| Formula | Symmetry | Case | Method | Remark | Result |
|---|---|---|---|---|---|
| substitutional I on the Se site in freestanding InSe monolayer | - | - | r2SCAN+rVV10 + SOC | depends on the cell's size; such values missed their lab check | (1−/0) defect level above the top of the valence band 1.67 eV; (1−/0) defect level below the bottom of the conduction band 0.37 eV; (0/-1) transition level referenced to vacuum -4.57 eV |
| alpha-quartz silica | P3221, #154 | defect pair of interstitial H and interstitial O, N↑ − N↓ equivalent to 1 μB at q = 0 and 0 μB at q = -1, higher-lying local minimum at q = 0 | HSE06 | - | (1−/0) defect level above the top of the valence band 2.56 eV; (1−/0) defect level below the bottom of the conduction band 5.26 eV |
| 2H-WSe2 | P63/mmc | interstitial Mg | HSE06 | a lower state may be missing; a less sure level; may be too deep; this method missed its lab check | (0/1+) defect level above the top of the valence band 1.31 eV; (0/1+) defect level below the bottom of the conduction band 0.21 eV |
| substitutional Sb on the Sn site in a freestanding puckered SnSe monolayer | - | - | rev-vdW-DF2 | the same atoms are lower as another defect; an unsure charge correction; its spin or shape changed in this method; such values missed their lab check | (2−/1−) defect level above the top of the valence band 1.70 eV; (2−/1−) defect level below the bottom of the conduction band -0.68 eV; (-1/-2) transition level referenced to vacuum -2.84 eV |
| wurtzite gallium nitride | P63mc, #186 | interstitial Ir, lowest formation energy configuration for each q | HSE06 | not checked against measurements | (1+/3+) defect level above the top of the valence band 1.18 eV; linear pressure coefficient of ε(+3/+1) − E_VBM 18 meV/GPa; pressure derivative of the (+3/+1) level depth below the conduction-band minimum 20 meV/GPa |
| Ag_S in free-standing monolayer 2H-WS2 | - | - | r2SCAN+rVV10 | such values missed their lab check | (0/1+) defect level above the top of the valence band 0.75 eV; (0/1+) defect level below the bottom of the conduction band 1.22 eV; (+1/0) transition level referenced to vacuum -5.20 eV; (1−/0) defect level above the top of the valence band 1.83 eV; (1−/0) defect level below the bottom of the conduction band 0.14 eV; (0/-1) transition level referenced to vacuum -4.12 eV |
| rutile SnO2 | P42/mnm | Cu on Sn's site | r2SCAN with HSE06 band edges | less sure for a partly filled d or f shell; the host's gap may be too narrow; this method missed its lab check | (0/1+) defect level above the top of the valence band 0.66 eV; (0/1+) defect level below the bottom of the conduction band 2.19 eV; (1−/0) defect level above the top of the valence band 1.04 eV; (1−/0) defect level below the bottom of the conduction band 1.81 eV |
| monoclinic hafnium oxide | - | interstitial Hf, lowest formation energy configuration for each q | HSEsol | not checked against measurements | (2+/3+) defect level above the top of the valence band 3.85 eV; linear pressure coefficient of ε(+3/+2) − E_VBM -13 meV/GPa; pressure derivative of the (+3/+2) level depth below the conduction-band minimum 24 meV/GPa |